Simulation summary

Cd2HgS2Se (space group No. 160) (in the HgZn2S2Se lattice) was studied in EV93, where its computed smallest direct gap equals 0.948 eV.